Simulation summary

## Pt5Cu4 (I4/mmm)
EAM (force field) results
volume: 13.1 Å³/atom

## orthorhombic ordered Si0.5Ge0.5Cl2 (Pmn21, orthorhombic)
GW (G0W0@HSE06) results
calculated band gap: 4.10 eV

## tetragonal Co3NiSi2 (cobalt nickel silicide) (P-4m2, tetragonal)
vdW-DF3-opt1 results
calculated band gap: 0.00 eV

## WPt2 (Immm), at 12 GPa
LAK results
mean density of states in a window of roughly ±0.2 eV centred on EF: 0.513 states/eV per atom
average Fermi velocity: 6.043 10⁵ m/s

## orthorhombic ordered Mg0.5Cd0.5S0.5Se0.5 (Pmm2, orthorhombic)
hybrid DFT (HSE06) results
calculated band gap: 2.63 eV

## tetragonal SnSe2 (tin selenide) (I-42d, tetragonal)
DFT-PBEsol results
remark: without LO-TO splitting
highest phonon wavenumber at q = 0 (without LO–TO splitting): 238 1/cm

## tetragonal Mg4La5Y3 intermetallic (I4/mmm, tetragonal)
PET-OMat-S (machine-learned potential) results
bulk modulus B: 30 GPa

## trigonal Nb2CuCS2 (P3m1, trigonal), 5 GPa
DFT (r2SCAN) results
volume: 14.3 Å³/atom